Calculated properties

Ti₂AgAl₃ (Cmmm) | r2SCAN+SOC | V/N 16.0 Å3/atom
SbClBr2 (P1) | r2SCAN+D3(BJ) | calculated Eg 3.30 eV
Pd₂Al (Cmc2₁) | DFT-r2SCAN | calculated density 8.864 g/cm³ | nearest-neighbor distance averaged over all atoms 2.531 Å | a-axis lattice constant 2.886 Å | cell length b 9.397 Å | length of lattice vector c 6.626 Å | mean first-shell distance at the Pd site 2.728 Å [experimental value: Pd2Al (Pnma): density = 9.339 g/cm³ (X-ray)]
CaMgTl2Cl6 (R-3) | DFT-PBEsol | lowest zone-center optical phonon frequency (negative if imaginary) 25.08 cm⁻¹ | relative permittivity εr (electronic contribution, averaged over directions) 3.629 | n∞ (orientational average) 1.905 | birefringence n∥ − n⊥ relative to the optic axis -0.032
Cs2KRbCa4Sb4 (I4mm) | PET-OMat-S (machine-learned potential) | bulk modulus 17 GPa
Ca₂Zr₃O₈ (C2/m) | DFT-HSE06 | lowest zone-center optical phonon frequency (negative if imaginary) 112.7 cm⁻¹
Cd2OTe (I-42d), +1.5% biaxial strain in the (001) plane | optB88-vdW | D(E) averaged from about 0.2 eV below to about 0.2 eV above EF 0.155 states/eV per atom
Cs₂PuBrCl₅ (Cm) | DFT-HSE06 | max. atomic spin moment ms 4.262 Bohr magnetons